Simulation summary

Formula & Case & Method & Remark & Result \\
\hline
amorphous Si40C44H60 (SiC:H, [H] = 42 at.%) & reaction Si-C + H2S → Si-SH + H-C of one molecule with one Si-C bond, for cleavage of one typical Si–C bond of length 1.86 Å, Si center bound to 1 H and 3 C, departing C bound to 4 Si, angles at C of 95°, 104° and 109° to the bond & PBE0-D3(BJ) on r2SCAN+rVV10 geometries & the glass is a bond-switching model & calculated electronic gap of the cell at k = 0 before the gas molecule enters 4.47 eV; calculated reactant-state energy gap of the cell at the Gamma point (molecule alongside) 4.45 eV; calculated electronic gap of the cell at k = 0 in the transition state (TS) 4.43 eV; calculated band gap Eg of the simulation cell (Γ point, product) 4.46 eV \\
gaseous Ru(CNMe) & name: (methyl isocyanide)ruthenium & binary-encounter-Bethe (BEB) theory on G0W0 levels//ωB97X-D3(BJ) & not checked against measurements & maximum total EI cross section 17.2 Å²; E(σ_max) for electron-impact ionization 66 eV \\